Calculated properties

We ran r2SCAN+rVV10 on WMo2VTe8 (Pm) and found that its calculated bandgap is 0.0 eV.
When KLaZr2O6 (I-42m) (+2.4% biaxial strain in the (001) plane) is calculated with HSE06@PBE, the calculated bandgap is 5.4 eV.
We ran PBE+D3(BJ) on Ga6N5P (P-6m2) and found that its calculated bandgap is 0.2 eV.
We ran DFT-PBE on Hf2Hg (I4/mmm) and found that its calculated bandgap is 0.0 eV.
When Ba2CaTa3O9 (P4/mmm) is calculated with PW91, the calculated bandgap is 0.0 eV.
We ran PBE+D3(BJ) on diphosphorus trisulfide (Pnma) and found that its calculated bandgap is 0.7 eV.
We ran HSE06@PBE on In2GaAlN4 (Cm) and found that its calculated bandgap is 1.8 eV.
When CoAl3 (P4/mmm) (+2.4% (001) biaxial strain, out-of-plane dimension fixed) is calculated with WC, the calculated bandgap is 0.0 eV.